Computed values

- La2NBr2F (Ibam), bromine vacancy: DD-RSH-CAM donor level (+/0) above Ev 3.69 eV, donor level (+/0) below Ec 0.86 eV, acceptor level (0/-) above Ev 4.39 eV, acceptor level (0/-) below Ec 0.17 eV
- BaGaSnH (P3m1), lanthanum replacing barium: HSE06 donor level (+/0) above Ev 0.82 eV, donor level (+/0) below Ec 0.00 eV
- Mg2ZnO3 (P-3m1), oxygen vacancy, 2d position, fractional coordinates 1/3, 2/3, 0.83: r2SCAN with HSE06 band edges (remark: further charges may be stable) double donor level (2+/+) above Ev 2.66 eV, double donor level (2+/+) below Ec 2.30 eV, donor level (+/0) above Ev 2.97 eV, donor level (+/0) below Ec 2.00 eV
- HZO (Pc), lanthanum–scandium complex (La_Zr–Sc_Hf), alloy in an ordered configuration: r²SCAN (remark: the host may rearrange around La_Zr–Sc_Hf(+2); the host may rearrange around La_Zr–Sc_Hf(+1)) double donor level (2+/+) above Ev -0.21 eV